Computed values

Crystal & Case & Method & Remark & Result \\
\hline
gas-phase reaction SnH3(NEtMe) → SnH2(NEtMe) + H & - & a collision-limit estimate on ωB97M(2)//PBE0-D3(BJ) & not checked against measurements & log10(k∞,max/s⁻¹) at 200 °C -16.5; log10(k∞,max/s⁻¹) at 300 °C -10.7; log10(k∞,max/s⁻¹) at 400 °C -6.6 \\
gas-phase reaction NCl2 → NCl + Cl & - & a collision-limit estimate on CCSD(T)//PBE0-D3(BJ) & not checked against measurements & log10(k∞,max/s⁻¹) at 200 °C -4.2; log10(k∞,max/s⁻¹) at 300 °C -0.7; log10(k∞,max/s⁻¹) at 400 °C 1.8 \\
the gas-phase reaction GaMe2(OSiH3) → GaMe(OSiH3) + Me & - & a collision-limit estimate on ωB97M(2)//PBE0-D3(BJ) & not checked against measurements & log10(k∞,max/s⁻¹) at 200 °C -17.2; log10(k∞,max/s⁻¹) at 300 °C -11.0; log10(k∞,max/s⁻¹) at 400 °C -6.7 \\
gas-phase reaction MoOF3 → MoF3 + O & - & a collision-limit estimate on CCSD(T)//PBE0-D3(BJ) & not checked against measurements & log10(k∞,max/s⁻¹) at 200 °C -47.3; log10(k∞,max/s⁻¹) at 300 °C -36.1; log10(k∞,max/s⁻¹) at 400 °C -28.3 \\
gas-phase reaction Si(NMe2)2(OiPr)2 → Si(NMe2)(OiPr)2 + NMe2 & - & a collision-limit estimate on ωB97M-V//PBE0-D3(BJ) & not checked against measurements & log10(k∞,max/s⁻¹) at 200 °C -27.5; log10(k∞,max/s⁻¹) at 300 °C -19.0; log10(k∞,max/s⁻¹) at 400 °C -13.1 \\
gas-phase reaction TaF2Cl3 → TaF2Cl2 + Cl & - & a collision-limit estimate on PBE0-D3(BJ) & not checked against measurements & log10(k∞,max/s⁻¹) at 200 °C -24.9; log10(k∞,max/s⁻¹) at 300 °C -17.4; log10(k∞,max/s⁻¹) at 400 °C -12.2 \\
gas-phase reaction Al(SiMe3)3 → Al(SiMe3)2 + SiMe3 & - & a collision-limit estimate on ωB97M(2)//PBE0-D3(BJ) & not checked against measurements & log10(k∞,max/s⁻¹) at 200 °C -11.7; log10(k∞,max/s⁻¹) at 300 °C -6.3; log10(k∞,max/s⁻¹) at 400 °C -2.5 \\
gas-phase reaction Pt(CO)3(PF3) → Pt(CO)2(PF3) + CO & - & a collision-limit estimate on CCSD(T)//PBE0-D3(BJ) & not checked against measurements; at the collision or kT/h limit & log10(k∞,max/s⁻¹) at 300 °C 13.1; log10(k∞,max/s⁻¹) at 400 °C 13.1 \\
gas-phase reaction SnCpCl3 → SnCpCl2 + Cl & - & a collision-limit estimate on r²SCAN-D4//PBE0-D3(BJ) & not checked against measurements & log10(k∞,max/s⁻¹) at 200 °C -19.5; log10(k∞,max/s⁻¹) at 300 °C -13.0; log10(k∞,max/s⁻¹) at 400 °C -8.5 \\
gas-phase reaction AlH2(CF3) → AlH2 + CF3 & - & a collision-limit estimate on ωB97M-V//PBE0-D3(BJ) & not checked against measurements & log10(k∞,max/s⁻¹) at 200 °C -20.5; log10(k∞,max/s⁻¹) at 300 °C -13.9; log10(k∞,max/s⁻¹) at 400 °C -9.3 \\
gas-phase reaction BMe2(NH2) → BMe2 + NH2 & - & a collision-limit estimate on ωB97M-V//PBE0-D3(BJ) & not checked against measurements & log10(k∞,max/s⁻¹) at 200 °C -44.0; log10(k∞,max/s⁻¹) at 300 °C -33.0; log10(k∞,max/s⁻¹) at 400 °C -25.2 \\
gas-phase reaction Ni(CO)2 → Ni(CO) + CO & - & a collision-limit estimate on PBE0-D3(BJ) & not checked against measurements & log10(k∞,max/s⁻¹) at 200 °C -4.1; log10(k∞,max/s⁻¹) at 300 °C -0.5; log10(k∞,max/s⁻¹) at 400 °C 2.1 \\
gas-phase reaction ZrF2Cl2 → ZrF2Cl + Cl & - & a collision-limit estimate on ωB97M(2)//PBE0-D3(BJ) & not checked against measurements & log10(k∞,max/s⁻¹) at 200 °C -36.5; log10(k∞,max/s⁻¹) at 300 °C -27.2; log10(k∞,max/s⁻¹) at 400 °C -20.6 \\
gas-phase reaction Zn(acac)2(NHMe2) → Zn(acac)2 + HNMe2 & acac: acetylacetonato & a collision-limit estimate on r²SCAN-D4//PBE0-D3(BJ) & not checked against measurements & log10(k∞,max/s⁻¹) at 200 °C 11.8; log10(k∞,max/s⁻¹) at 300 °C 12.9 \\
gas-phase reaction MgCl → Mg + Cl & - & a collision-limit estimate on ωB97M-V//PBE0-D3(BJ) & not checked against measurements & log10(k∞,max/s⁻¹) at 200 °C -18.9; log10(k∞,max/s⁻¹) at 300 °C -13.1; log10(k∞,max/s⁻¹) at 400 °C -9.1 \\
gas-phase reaction ZnMePh → ZnMe + Ph & - & a collision-limit estimate on PBE0-D3(BJ) & not checked against measurements & log10(k∞,max/s⁻¹) at 200 °C -17.8; log10(k∞,max/s⁻¹) at 300 °C -11.4; log10(k∞,max/s⁻¹) at 400 °C -6.9 \\
gas-phase reaction AlH3(thf) → AlH3 + THF & thf: tetrahydrofuran & a collision-limit estimate on CCSD(T)//PBE0-D3(BJ) & not checked against measurements & log10(k∞,max/s⁻¹) at 200 °C 5.7; log10(k∞,max/s⁻¹) at 300 °C 7.7; log10(k∞,max/s⁻¹) at 400 °C 9.1 \\
gas-phase reaction P(vinyl)Cl2 → PCl2 + vinyl & - & a collision-limit estimate on r²SCAN-D4//PBE0-D3(BJ) & not checked against measurements & log10(k∞,max/s⁻¹) at 200 °C -13.9; log10(k∞,max/s⁻¹) at 300 °C -8.1; log10(k∞,max/s⁻¹) at 400 °C -4.1 \\
the gas-phase reaction ZrCl4(OMe2) → ZrCl4 + Me2O & - & a collision-limit estimate on ωB97M(2)//PBE0-D3(BJ) & not checked against measurements & log10(k∞,max/s⁻¹) at 200 °C 9.4; log10(k∞,max/s⁻¹) at 300 °C 10.8; log10(k∞,max/s⁻¹) at 400 °C 11.8 \\
gas-phase reaction Ga(allyl)Cl2 → GaCl2 + allyl & - & a collision-limit estimate on ωB97M(2)//PBE0-D3(BJ) & not checked against measurements & log10(k∞,max/s⁻¹) at 200 °C -9.4; log10(k∞,max/s⁻¹) at 300 °C -4.5; log10(k∞,max/s⁻¹) at 400 °C -1.1 \\
the gas-phase reaction Zr(OMe)3(OiPr) → Zr(OMe)2(OiPr) + OMe & - & a collision-limit estimate on r²SCAN-D4//PBE0-D3(BJ) & not checked against measurements & log10(k∞,max/s⁻¹) at 200 °C -29.3; log10(k∞,max/s⁻¹) at 300 °C -20.7; log10(k∞,max/s⁻¹) at 400 °C -14.6 \\
gas-phase reaction Ru(guan)3 → Ru(guan)2 + guan & guan: N,N'-diisopropyl-2-dimethylamidoguanidinato & a collision-limit estimate on r²SCAN-D4//PBE0-D3(BJ) & not checked against measurements & log10(k∞,max/s⁻¹) at 200 °C -4.4; log10(k∞,max/s⁻¹) at 300 °C 0.3; log10(k∞,max/s⁻¹) at 400 °C 3.6 \\
gas-phase reaction Ir(EtCp)(chd) → Ir(chd) + EtCp & chd: 1,3-cyclohexadiene & a collision-limit estimate on ωB97M-V//PBE0-D3(BJ) & not checked against measurements & log10(k∞,max/s⁻¹) at 200 °C -37.4; log10(k∞,max/s⁻¹) at 300 °C -27.1; log10(k∞,max/s⁻¹) at 400 °C -19.9 \\
gas-phase reaction LuF3 → LuF2 + F & - & a collision-limit estimate on r²SCAN-D4//PBE0-D3(BJ) & not checked against measurements & log10(k∞,max/s⁻¹) at 200 °C -51.6; log10(k∞,max/s⁻¹) at 300 °C -39.7; log10(k∞,max/s⁻¹) at 400 °C -31.3 \\